DFT results

Formula  Symmetry  System  Functional  Remark  Result
sodium zinc tin oxide (Na$_2$ZnSnO$_4$)  C2/m  (010) slab, 6.3 Å thick  DFT (PBEsol)  -  mean nearest-neighbour distance 2.076 Å; geometric slab thickness excluding atomic radii 4.950 Å; shortest interatomic distance d$_{min}$ 1.939 Å
Hf$_4$Sn$_3$ intermetallic  P6/mmm  -  DFT (PBEsol)  -  V/N 21.5 Å^3/atom
SnSi$_2$Ge$_3$  P3m1  (11$\bar{2}$0) slab, film thickness: 6.1 Å, termination: H  DFT (PBEsol)  -  ionization energy 4.67 eV
TiSiO$_4$  Cmmm  -  DFT (LDA)  -  calculated band-gap energy 1.04 eV
scandium gallium aluminum nitride (Sc$_2$GaAlN$_4$)  Cm  -  DFT (PBE)  -  static dielectric constant κ 63.9
Mo2S3Se  P-3m1  Sb substituting for Se, 1 in 6  DFT (LDA)  doubtful: it includes the strain energy of another functional's geometry  substitution energy E$_{sub}$ 2.02 eV
AlGa$_2$BN$_4$  Amm2  -  r2SCAN+D3(BJ)  -  calculated band-gap energy 3.06 eV
RbCaF₃ (rubidium calcium fluoride)  #221  substitutional potassium on the rubidium site, 1/7 substitution  DFT (r2SCAN)  -  lattice parameter along the a axis 4.454 Å; average of the 12 shortest interatomic distances from the doping site 3.132 Å; lattice volume change on a per-atom basis -0.322 %
HfTa$_2$Si$_9$C$_{12}$  P31m  -  DFT (PBE)  -  ΔE$_f$ -0.09 eV per atom
zinc tin telluride (ZnSn$_3$Te$_4$)  Pm$\bar{3}$m  -  DFT (PBEsol)  -  V/N 29.1 Å^3/atom
Al4Sb3As  P-43m  -  DFT (PBE)  -  calculated band-gap energy 0.72 eV
HfWN2  P-6m2  -  PET-MAD-S 1.6 (machine-learned potential)  -  V/N 10.9 Å^3/atom